Simulation summary

Formula, Symmetry, Case, Functional, Remark, Result
low-density a-InGaZnO4 (ρ = 5.53 g/cm³), -, "Ga atom (bonded to 4 O; 3.43 Å from the defect) at an O vacancy holding one H (charge +1; as H on metal; the missing O was bonded to 4 In; nearest metals In at 2.2 Å, In at 2.3 Å, In at 2.5 Å, In at 2.5 Å and Ga at 3.5 Å)", r2SCAN, "not checked against measurements; a learned potential made the glass; without the cell's charged background, about 0.2 eV higher per unit of positive charge; with the core hole its sign may differ", initial-state Ga 1s core-level binding energy shift relative to the Ga average in the defect-free film 0.34 eV; initial-state Ga 1s core-level binding energy shift relative to the same atom in the defect-free structure 0.23 eV
the gas-phase reaction CoCp2 + SiH(NH2)3 → CoHCp + Si(NH2)3(cyclo[CHCHCHCHCH]), -, second reactant: a molecular model of a hydride on nitride; surface modeled: silicon nitride, r²SCAN-D4//ωB97X-D3(BJ), not checked against measurements, ΔH_rxn at 298 K 182.2 kJ/mol
bare Mo(110), -, "C atom (bonded to 2 H, C and Ru, and to Mo of the surface) of intact adsorbed RuCpEt(CO)2, coverage 0.89 per nm²", r²SCAN ΔSCF on r²SCAN+rVV10 geometries, "its lab check passed, but had no case like this", BE(C 1s) relative to the Fermi edge with single-line experimental calibration 284.00 eV
sodium adatom on a free-standing trigonal-prismatic (2H) WS2 monolayer, -, -, dielectric-dependent range-separated hybrid r²SCAN, -, favored charge state with the Fermi energy at the gap centre 1 e; maximum stable defect charge q_max 1 e; lowest stable charge state 0.00 e
one Pt atom on free-standing monolayer 1H-WSe2 with one Se vacancy in the upper face, -, -, RPBE on r²SCAN+rVV10 geometries, not checked against measurements, "top-to-bottom penetration barrier (Eb) from the as-landed adsorbed state 5.24 eV; energy barrier for penetration through the sheet from below, measured from the landing site 2.18 eV"
h-Al2Ti, -, in the setting with a < b, r²SCAN + Boltzmann transport, this method missed its lab check, "phonon-limited electrical resistivity along a at 373 K 15.9 uOhm cm; b-axis phonon-limited resistivity at 373 K 22.3 uOhm cm; phonon-limited electrical resistivity along c at 373 K 29.1 uOhm cm; phonon-limited electrical resistivity at 373 K, averaged over directions 21.1 uOhm cm"
rock-salt MgO, -, K_Mg, r²SCAN with HSE06 band edges, a further charge may be stable; this method missed its lab check, most positive thermodynamically stable charge state 0.00 e; minimum stable charge state -1 e
breaking of the B–O bond in the [B(OH)F2-OSiH3]⁻ cluster model of borosilicate glass by aqueous HF2⁻, -, "dissociative reaction path, 1 M etchant, 3 added explicit waters", LC-ωPBE-D3(BJ)/SMD//B3LYP-D4, "this method missed its lab check; no saddle was found, so a constrained structure stands in for it; continuum solvation is poor at so high a charge", "ΔG of TS2 vs. separated reactants (B–F formation, 25 °C) 92.3 kJ/mol"
Pt5Se4, P21/c, "r2SCAN structure, axes b < a < c", r²SCAN + SOC + Boltzmann transport with a constant mean free path, not checked against measurements, "orbital magnetoresistance with the field perpendicular to the current (three-axis average, field × mean free path = 100 T nm) 3.2 %; orbital magnetoresistance with the field perpendicular to the current (three-axis average, field × mean free path = 1000 T nm) 88 %; orbital contribution to the longitudinal magnetoresistance at Bλ = 100 T nm, averaged over x, y and z 2.0 %; orbital contribution to the longitudinal magnetoresistance at Bλ = 1000 T nm, averaged over x, y and z 44 %"
"dried amorphous SiO2, with strained, exposed Si and 1.4 free OH per nm²", -, "surface O atom (bonded to Si, and to Si of the adsorbate; 0.9 Å below the adsorbate-free surface's top heavy atom) beside reacted SiH3(NiPr2) (split into C6H16NSi (on O) and H (on Si)), coverage 0.69 per nm²", PBEsol ΔSCF on r²SCAN+rVV10 geometries, "its lab check passed, but had no case like this; one small patch, and a learned potential made the glass; the surface is metastable, as it has a lower form; other products may be lower", O 1s XPS peak position on a binding-energy scale zeroed at the adsorbate-free surface's vacuum level and calibrated with one measured line 537.51 eV; EB(O 1s) − EB(substrate O 1s) -0.67 eV
Si, Fd-3m, "cleavage through a sheet of Sn on Si sites in the (111) plane, 1.95 Sn per nm² or 1 per 4 primitive cells of the plane, neutral cell, cut between atomic planes 2.36 Å apart", r2SCAN, not checked against measurements, change in rigid work of separation per Sn atom relative to the pure crystal -0.38 eV; theoretical cohesive strength for rigid-block separation 21.3 GPa; relative shift of the maximum traction from the pure-crystal value -4.4 %
an isolated pair of neutral W and Pb atoms, -, "lowest electronic state found, classical scattering by the repulsive part of the potential, by centre-of-mass energy", scalar-relativistic PBE0, not checked against measurements, diffusion cross section at 100 eV 6.01 Å²; diffusion cross section at 300 eV 3.92 Å²; diffusion cross section at 1000 eV 2.30 Å²; diffusion cross section at 3000 eV 1.34 Å²